First-principles data

formula; space group; theory; result
Al4Cr2Hf; I4/mmm; r2SCAN; "interband imaginary permittivity ε″ at 3 eV 18; interband imaginary permittivity ε″ at 5 eV 11"
ZrYLa2P4; P2/m; r2SCAN; centroid of the occupied P 3p PDOS (E_F = 0) -2.75 eV
CuNi2Fe; Pmmm; r2SCAN; "magnetic polarization J 1.12 T; Fermi-level spin polarization -48 %"
AlW5; Cmmm; r2SCAN; "optical reflectivity R at 450 nm 58 %; optical reflectivity R at 550 nm 58 %; optical reflectivity R at 633 nm 59 %; optical reflectivity R at 650 nm 59 %"
WCrGaO6; P42nm; r²SCAN+U; formation enthalpy -2.2 eV per atom
Mn2CaTl3Cl9; P-3m1; HSE06; calculated band gap 4.8 eV
C2H9GaN2; Cc; r²SCAN+rVV10; elastic modulus c46 0.3 GPa
Sn3Ni12Sb; P4/mmm; r2SCAN; "optical reflectivity R at 450 nm 48 %; optical reflectivity R at 550 nm 63 %; optical reflectivity R at 633 nm 69 %; optical reflectivity R at 650 nm 70 %"